Simulation summary

At the DD-PBE0 on HSE06 geometries level, N on the O site adjacent to Ag on the Zn site (N_O–Ag_Zn) in zincite (zinc monoxide) (q = +1, S = 1/2, approximate Cs symmetry) (remark: this charge is never the stable one; the ground state is unsure) shows a net unpaired spin on all silver atoms combined of -0.04 electrons, a net unpaired spin on all nitrogen atoms combined of 0.95 electrons, a net unpaired spin on all oxygen atoms combined of 0.27 electrons and a net unpaired spin on all zinc atoms combined of -0.18 electrons.
According to DD-PBE0 on HSE06 geometries, Ag on the Si site (Ag_Si) in 3C-carborundum (3C host, spin-1 defect in charge state -1, symmetry close to C_3v) has a net unpaired spin on all silver atoms combined of 0.34 electrons, a net unpaired spin on all carbon atoms combined of 1.50 electrons and a net unpaired spin on all silicon atoms combined of 0.16 electrons.